{"formula": "(101) surface of α-cristobalite SiO2 with 4.9 Q³ silanols/nm²", "case": "band of the antisymmetric C-H stretch of CH3 bonded to Si (6 modes per cell) at the reacting site before the step O-SiMe3* + Sn(NMe2)4 → O-Sn(NMe2)3* + SiMe3(NMe2) (earlier: SiMe3(NMe2) binds at O-H and loses NMe2 as HNMe2), 1.6 nm² supercell", "xc": "r²SCAN+rVV10", "average length of the bonds undergoing the stretching vibration [Å]": 1.095, "longitudinal Cartesian force constant between the bonded atoms [eV/Å²]": 30.0}